Calculated properties

Compound & Symmetry & Case & Theory & Remark & Result \\
\hline
reaction Mo(s) + MoCl4(g) → 2 MoCl2(s) & - & - & optB88-vdW//rev-vdW-DF2 & this method missed its lab check, putting depositions too far uphill & electronic reaction energy -2.70 eV; reaction free energy with each gas at 1 bar (200 °C) -1.48 eV; reaction free energy with each gas at 1 bar (300 °C) -1.25 eV; reaction free energy with each gas at 1 bar (400 °C) -1.01 eV \\
the aqueous cleavage of the Ge-O bond of Ge(OH)2F-OSiH3 (a cluster model of SiGe's oxide) by HF2⁻ & - & 3 further explicit waters, etchant at 1 mol/L, associative path & LC-ωPBE-D3(BJ)/SMD//B3LYP-D4 & this method missed its lab check; the change with temperature is unreliable & log10 of the Eyring rate per bond in s⁻¹ (80 °C, 1 mol/L of etchant) 7.2 \\
rhombohedral lithium metaniobate & R3c, #161 & substitutional Zn on the Nb site & DD-RSH-CAM & - & distance from the Zn atom to its nearest neighbour, O (charge 0) 1.92 Å; displacement of the Zn atom from the lattice site (charge 0) 0.58 Å; distance from the Zn atom to its nearest neighbour, O (charge -3) 2.01 Å; displacement of the Zn atom from the lattice site (charge -3) 0.01 Å \\
monoclinic hafnium(IV) oxide & P2₁/c, #14 & substitutional Se on the O site, on the O site with 4 Hf neighbours at a mean 2.20 Å, net spin 1 μB at charge +5 and 0 μB at charge +4 & DD-r2SCAN & it has rearranged away from the named sites; one charge is never the lowest (negative U); an unsure charge correction; the host itself traps this carrier about as well & transition level above valence band (+5/+4) 0.43 eV; transition level below conduction band (+5/+4) 6.15 eV \\
zinc blende SiGe & - & germanium–silicon divacancy, an ordered alloy, charge -1, spin 1/2, about C1 symmetry, nucleus: Si with 3 Ge at 2.40 to 2.51 Å, 5.75 Å from the atom with the most spin & DFT-HSE06 & the ground state is unsure; sensitive to the k-mesh; rough, as it's sensitive to the k-mesh; the isotropic part lacks core polarization & principal ²⁹Si hyperfine value (smallest in size) 65.5 MHz; principal ²⁹Si hyperfine value (middle in size) 65.8 MHz; principal ²⁹Si hyperfine value (largest in size) 79.3 MHz \\
Ru₂Si & Pnma, #62 & complex of one Si atom on an Ru site and one Ru vacancy & RPBE & not checked against measurements & binding energy (positive if they attract) (Ru vacancy and Si on Ru's site) 0.22 eV \\
H-transfer step from adsorbed MoHO₂I to the Mo(110) surface, MoHO₂I* → MoO₂I* + H* & - & - & harmonic transition-state theory on optB88-vdW//rev-vdW-DF2 & the same calculation in rev-vdW-DF2 missed its lab check on barriers; a bond is so stretched that an adsorbate may be little more than its pieces & log10 of the backward rate constant in s⁻¹ (300 °C, per site at unit coverages) 7.6 \\
bare (0001) face of ruthenium & - & reaction Ru(PhEt)(Et-chd) → Ru(PhEt)* + Et-chd* (Ru(PhEt)(Et-chd) = (1-ethyl-1,4-cyclohexadiene)(ethylbenzene)ruthenium) at a full inhibitor layer of butanethiol (bound by BuSH → C4H9S* + ½ H2; 5.7 per nm²), less one molecule per cell,, 1.57 nm² cell, gas at 10 Pa & transition-state theory on rev-vdW-DF2//r2SCAN+rVV10 & not checked against measurements; from a constrained structure, not a true saddle; with estimated vibrations & Arrhenius activation energy of the reaction from the adsorbed state (250 °C) 5.26 eV; log10 of the rate constant of the reaction from the adsorbed state in s⁻¹ (250 °C) -35.6; log10 of the reaction probability per collision (250 °C) -48.9 \\